Calculated properties

Formula, Functional, Remark, Result
amorphous Si93Zr7 oxynitride with 62% N, r2SCAN+rVV10, a learned potential made the glass, average Born effective charge of N -2.36 e; average Born effective charge of O -1.96 e; average Born effective charge of Si 3.29 e; average Born effective charge of Zr 4.46 e
a-Al20.3Y9.2Hf8.8O61.8, r2SCAN+rVV10, a learned potential made the glass, average Born effective charge of Al 2.82 e; average Born effective charge of Hf 4.55 e; average Born effective charge of O -2.13 e; average Born effective charge of Y 3.72 e
"a-Hf–La–O–N (28.2 at.% Hf, 12.1 at.% La, 29.8 at.% O and 29.8 at.% N)", r2SCAN+rVV10, a learned potential made the glass, average Born effective charge of Hf 4.61 e; average Born effective charge of La 4.24 e; average Born effective charge of N -3.33 e; average Born effective charge of O -2.76 e
a-Si21.1B14.7O64.2, r2SCAN+rVV10, a learned potential made the glass; the cells have voids, average Born effective charge of B 2.21 e; average Born effective charge of O -1.56 e; average Born effective charge of Si 3.22 e
a-Zr18.5Al10.9Y6.9O63.7, r2SCAN+rVV10, a learned potential made the glass, average Born effective charge of Al 2.92 e; average Born effective charge of O -2.35 e; average Born effective charge of Y 3.86 e; average Born effective charge of Zr 4.90 e
amorphous Ge12Se88, r2SCAN+rVV10, a learned potential made the glass, average Born effective charge of Ge 2.31 e; average Born effective charge of Se -0.32 e
a-Zr24La5.5Si4.8O65.8, r2SCAN+rVV10, a learned potential made the glass, average Born effective charge of La 4.28 e; average Born effective charge of O -2.45 e; average Born effective charge of Si 3.54 e; average Born effective charge of Zr 5.04 e
a-GeSiSe (atomic ratio Ge:Si:Se = 44:22:34), r2SCAN+rVV10, a learned potential made the glass, average Born effective charge of Ge 0.86 e; average Born effective charge of Se -1.94 e; average Born effective charge of Si 1.16 e
a-SiN0.587 (2.482 g/cc), r2SCAN+rVV10, a learned potential made the glass, average Born effective charge of N -3.02 e; average Born effective charge of Si 1.78 e
a-Hf20Ba13.2Zr4.5O62.3, r2SCAN+rVV10, a learned potential made the glass, average Born effective charge of Ba 2.78 e; average Born effective charge of Hf 4.54 e; average Born effective charge of O -2.39 e; average Born effective charge of Zr 4.63 e
a-Hf27.3Ti3Ta2.6O67.1, r2SCAN+rVV10, a learned potential made the glass, average Born effective charge of Hf 5.05 e; average Born effective charge of O -2.50 e; average Born effective charge of Ta 6.08 e; average Born effective charge of Ti 4.79 e
amorphous In55Zn24Zr21 oxide, r2SCAN+rVV10, a learned potential made the glass, average Born effective charge of In 3.27 e; average Born effective charge of O -2.27 e; average Born effective charge of Zn 2.15 e; average Born effective charge of Zr 4.95 e